Computed values

Crystal & Case & Functional & Remark & Number of free carriers per dopant in the host's bands \\
\hline
Sn-substituted Si$_{3}$Ge (P-4m2, 0.694% of Si atoms replaced, dopant density 2.5×10²⁰ cm⁻³) & ordered alloy, periodic array of neutral dopants, site beside 2 Si and 2 Ge, at the undoped r2SCAN lattice, site symmetry mm2, no spin-orbit coupling & r2SCAN meta-GGA & not checked against measurements; another form is close in energy, and other methods may prefer it & 0.00 \\